formula; system; method; remark; ETS(covered) − ETS(clean), both relative to the gas phase [eV]
the reaction MoH2Cp2* → MoH2(cyclo[CCHCHCHCH])(Cp)* + H* on Mo(110) precovered with 11.4 O per nm²; 1.75 nm² cell; RPBE//rev-vdW-DF2; "the layer has a lower arrangement that the search missed; the barrier may be far too high, as the path may not begin at the reactant's lowest pose; the layer rearranges into a higher form than its reference, and a lower one may exist; it binds differently on the clean surface"; 2.99
reaction chd* → cyclo[CH2CHCHCHCHCH]* + H* on Ru(0001) precovered with 1.9 (EtCp) per nm²; 1.59 nm² cell, chd: 1,3-cyclohexadiene; optB88-vdW//rev-vdW-DF2; "the same calculation in rev-vdW-DF2 missed its lab check on clean surfaces' barriers; the clean surface's cell may differ in width"; 0.49
reaction Ir(acac)3* + O* → Ir(CH3C(O)CC(CH3)O)(acac)2* + OH* on Ir(111) precovered with 5.0 O per nm²; 1.61 nm² cell, acac: acetylacetonate; RPBE//rev-vdW-DF2; "the barrier may be too high, as the path starts above the reactants' lowest state; the clean surface was searched harder than the layer; the clean surface's cell may differ in width"; 0.35
reaction Rh(acac)(CO)2* → Rh(acac)(CO)* + CO* on Rh(111) precovered with 10.2 O per nm²; 1.57 nm² cell, acac: acetylacetonate; RPBE//rev-vdW-DF2; "DFT didn't follow the whole path; it binds differently on the clean surface"; 1.72